Crystal  Symmetry  Functional  Remark  Formation energy [eV/atom]
ordered MoSe1.25Te0.75  P3m1, no. 156  rVV10  -  -0.41
Mo2WTiSi4  Pmm2, no. 25  hybrid DFT (HSE06)  -  -0.26
V3Ta2WC6  P4mm  hybrid DFT (HSE06)  -  -0.45
KSr2SbO  P4/mmm, no. 123  vdW-DF-C09  -  -1.79
Li2CrOCl5  Cm, no. 8  DFT-PBEsol  -  -1.39
Sn3S2BrCl  Cm, no. 8  PET-OMat-S (machine-learned potential)  -  -0.70
Ni5Cu  P4/mmm, no. 123  DFT (r2SCAN)  -  0.02
MgGa2GeO6  R3, no. 146  r2SCAN+D3(BJ)  -  -2.24
In2BiSbTe4  P2/m, no. 10  PET-OMAD-S (machine-learned potential)  -  -0.20
LiCaP  P4/nmm, no. 129  DFT (LDA)  doubtful: it includes the strain energy of another functional's geometry  -1.10
Tl2ThSnS4  P2/m, no. 10  DFT (r2SCAN)  -  -1.15
Sn4Pb  I4/m, no. 87  PET-OMat-S (machine-learned potential)  -  0.04
HfPdAgZn  F-43m, no. 216  DFT-PBEsol  -  -0.34
Nb3PtN  Pmmm, no. 47  hybrid DFT (HSE06)  -  -0.74
Y2InC  R-3m, no. 166  hybrid DFT (HSE06)  doubtful: it includes the strain energy of another functional's geometry  -0.54
K2RuO2Cl4  I4/mmm, no. 139  MACE-MPA-0 (machine-learned potential)  -  -1.29
ordered Si0.25Ge0.75O2  P2/m, no. 10  DFT-PBEsol  -  -1.99
ordered CdS0.5Se0.5  P6_3mc, no. 186  DFT (r2SCAN)  -  -0.79
Heusler LiIrGa2  -  DFT (r2SCAN)  -  -0.53
LuMgTi4Co6  I4/mmm, no. 139  DFT-PBEsol  -  -0.36
Sn2Ta3SbO12  P1, no. 1  hybrid DFT (HSE06)  -  -2.27
CaAg3Si2  Cmmm, no. 65  DFT (LDA)  -  -0.18
LaAu5  P4/mmm, no. 123  DFT-PBEsol  -  -0.31
Sc2Ga3AlN6  Cmmm  hybrid DFT (HSE06)  -  -0.86
K4ZnNiSe4  C2/m, no. 12  SevenNet-l3i5 (machine-learned potential)  -  -0.86
CsTlI2  R3m, no. 160  DFT-PBEsol  -  -1.20
BaPbSn2F8  Imm2, no. 44  hybrid DFT (HSE06)  -  -2.71
Au2Pd3In  P-6m2  hybrid DFT (HSE06)  -  0.02
KNaTeBr4Cl2  C2  PET-OMAD-S+D3(BJ) (machine-learned potential)  doubtful: it relaxed to a cell whose proportions differ from the given one's by over 8%  -1.22
In2BNP2  Cm, no. 8  r2SCAN+SOC  -  -0.17
TiTaNb  P3m1  RPA@r2SCAN  doubtful: it includes the strain energy of another functional's geometry  0.05
HgV2O6  C2/m, no. 12  DFT-PBEsol  -  -1.93